Calculated properties

LaRuGe3 (I4mm), r2SCAN structure by HSE → G/A (ballistic) across (001) 0.485 ×10¹⁵ S/m², G/A (ballistic) across (100) 0.337 ×10¹⁵ S/m², G/A (ballistic) across (110) 0.324 ×10¹⁵ S/m², G/A (ballistic) across (101) 0.373 ×10¹⁵ S/m², G/A (ballistic) across (111) 0.348 ×10¹⁵ S/m²
wurtzite AlN (P63mc), substitutional As on the Al site (As_Al), charge state 0, defect concentration 1×10²⁰ cm⁻³, orientational average by PBEsol (partly with r²SCAN force constants) + T-matrix and Boltzmann transport (remark: the same calculation in r2SCAN missed its lab check) → phonon thermal conductivity at 300 K with the defect's mass mismatch but unchanged force constants 168 W/m-K, lattice thermal conductivity at 300 K with defect scattering from force-constant changes only 134 W/m-K
amorphous InGaZnO4 (cooled at 270 K/ps), O atom (bonded to 1 In and 2 Ga at 1.85 to 2.12 Å), defect-free, quenched sample 2 by r²SCAN (remark: such values missed their lab check; a learned potential made the glass) → NQCC C_Q for ¹⁷O 5.55 MHz, electric field gradient asymmetry parameter 0.73
gas-phase dissociation TiCl3(NEt2)⁺ → TiCl3 + NEt2⁺ (rearranged) by ωB97M-V//ωB97X-D3(BJ) (remark: not checked against measurements; the ion is at best metastable) → reaction energy for dissociation at 0 K -0.56 eV
wurtzite Al0.75Sc0.25N with As on 4.17% of the anion sites, stress-free, one quasi-random Al36Sc12N46As2 cell by r²SCAN+rVV10 → density 3.445 g/cc, ω_eff,⊥ of the polar phonons (⊥ c) 595 cm^-1, effective polar optical phonon frequency parallel to the c axis 501 cm^-1
the gas-phase reaction Sr(OtBu)2 → Sr(OtBu) + OtBu by PBE0-D3(BJ) (remark: not checked against measurements) → bond-breaking enthalpy at 298 K 363.6 kJ mol⁻¹, ΔS_rxn at 298 K and 1 bar 147 J/(mol K)
Ti3Pd5 (P4/mmm), structure optimized with r2SCAN by LAK + Boltzmann transport with a constant relaxation time (remark: the same calculation in r2SCAN missed its lab check on Hall coefficients for a constant mean free path; the lattice has imaginary phonons at 295 K in one or more functionals; the mean Hall coefficient's sign depends on the scattering that is assumed; so anisotropic that a polycrystal's value can lie far from the mean) → ordinary low-field Hall coefficient R_H for B ∥ a at 295 K (negative for electrons) -4.14 ×10⁻¹⁰ m³/C, ordinary weak-field Hall coefficient at 295 K with the field along the c axis (negative for electron-like carriers) 0.765 ×10⁻¹⁰ m³/C, ordinary R_H at 295 K (low-field limit, directional average, negative if electron-like) -2.50 ×10⁻¹⁰ m³/C
porous organosilicate glass (SiCOH) with two methyl groups to three Si (modelled as Si27C18O45H54), one Kr atom, at one cell's lowest site, centred 2.85 Å from the nearest atom of the undisturbed glass, closest contact Kr to H 3.07 Å, at rest by r²SCAN+rVV10 (remark: the glass is a bond-switching model) → highest harmonic normal-mode frequency of the gas species with the glass network fixed 40 cm^-1, ω_harm of the guest (2nd highest mode, fixed host) 30 cm^-1, 3rd highest harmonic frequency from the guest-only partial Hessian 20 cm^-1